Calculated properties

formula & symmetry & case & method & result \\
\hline
PbFI & - & 2D sheet, +0.75% biaxial strain in its plane & SevenNet-l3i5 (machine-learned potential) & lowest zone-center optical phonon frequency (negative if imaginary) 33.18 cm-1 \\
monoclinic TaInS2Se2 & Pm & - & PBE+D3(BJ) & average volume per atom 23 Å³ per atom \\
monoclinic SnHfI8 & P2 & - & PET-MAD-S 1.6+D3(BJ) (machine-learned potential) & lowest zone-center optical phonon frequency (negative if imaginary) 30.07 cm-1 \\
MnNiTi2O6 & R3 & - & r²SCAN & magnetic moment 0.0 Bohr magnetons per atom \\